Computed values

Cu3AsS4 in P-43m was studied in r2SCAN+D4, where its density of states within about 0.4 eV of the Fermi level equals 0.347 states/eV per atom.

Within HSE, a W_Ru^{0} center in NbWRuCo5 in Pmm2, #25 (simulation box of 32 atoms) is found to have a density of states within about 0.4 eV of the Fermi level of 0.421 states/eV per atom.

Within r2SCAN+rVV10, a V_Pd^{0} center (site 1 of 7) in Pt2Pd13 in P-1, #2 (simulation box of 30 atoms) is found to have a density of states within about 0.4 eV of the Fermi level of 1.601 states/eV per atom.

ZrRh2Cu in P4/mmm, #123 was studied in HSE, where its density of states within about 0.4 eV of the Fermi level equals 0.479 states/eV per atom.

Ge substituting for Ga (next to 12 Fe and 2 Ga) in Fe13Ga3 in Amm2 (1 in 6) was studied in GGA-PBEsol, where its density of states within about 0.4 eV of the Fermi level equals 0.910 states/eV per atom, its spin polarisation near the Fermi level equals -15.66 %, its net spin moment of the cell equals 54.89 μB and its largest spin moment on one atom equals 2.405 μB.

Within HSEsol, a Zn_Hf^{0} center in HfAuZn4 in P6/mmm, #191 (simulation box of 36 atoms) is found to have a density of states within about 0.4 eV of the Fermi level of 0.270 states/eV per atom.

Within GGA-PBEsol, a Cd_Au center (next to 2 In, 2 Sb and 2 Sn) in Au4InSnSb2 in I4/mmm, #139 (site fraction 1/16) is found to have a density of states within about 0.4 eV of the Fermi level of 0.463 states/eV per atom.

ordered MgHf0.5Zr0.5Rh2 in P4/mmm, #123 was studied in r2SCAN+SOC, where its density of states within about 0.4 eV of the Fermi level equals 0.281 states/eV per atom.